Simulation summary

DFT (PBEsol) run on SbAsN6 (R3), +1.5% strain along [11-20], no Poisson relaxation finished: lowest zone-center optical phonon frequency (negative if imaginary) = 117.9 cm-1
DFT (r2SCAN) run on silver metaantimonate (AgSbO3) (C2/m) finished: Debye temperature (elastic) = 269.3 K
DFT (r2SCAN) run on Al2GaBP4 (R3m) (remark: doubtful) finished: static relative permittivity = 10
optB88-vdW run on PdCo4Pt (P2/m), constrained to the MnCo4Pd lattice finished: electronic density of states near the Fermi level (within about 0.2 eV) = 0.893 states/eV per atom, spin polarization near EF = -59.47 %, largest single-site spin moment (m_max) = 1.743 μB
SCAN run on Rh2B3 (P6_3/mmc) finished: heat of formation = -0.2 eV/atom
hybrid DFT (HSE06) run on AgAuRb2Se2 (C2/m) finished: calculated energy band gap = 2.4 eV
PBEsol on HSE06 bands+SOC run on RhYTe (F-43m), (111) plane strained biaxially by -0.8% finished: orientation-averaged electron mobility at 300 K = 542.1 cm²/Vs, average in-plane electron mobility at 300 K (strain plane) = 447.1 cm²/Vs, out-of-plane component of the electron mobility μn under in-plane strain (300 K) = 732.1 cm²/Vs, directionally averaged hole mobility at 300 K = 913.4 cm²/Vs, μp (∥ strained plane, avg., 300 K) = 1055 cm²/Vs, hole mobility μh normal to the plane of strain at 300 K = 631.1 cm²/Vs
TM run on NbLi3S3Te (R3m), (0001) plane strained biaxially by +1% finished: atomic volume = 28 A^3/atom
DD-RSH-CAM run on MgZnTe2 (P-4m2), -2.25% biaxial strain in the (001) plane, other dimensions held finished: calculated energy band gap = 3.2 eV
r2SCAN-L run on HgMgS2 (Pmn2_1) finished: heat of formation = -0.8 eV/atom
DFT (r2SCAN) run on Al3InP4 (Amm2) finished: longest In–neighbour distance in the first coordination sphere = 2.518 Å
r2SCAN0 run on Ba2SeTe (P4/mmm) finished: calculated lowest direct bandgap = 3.385 eV, energy per atom referenced to the R-3m structure = 26.84 meV/atom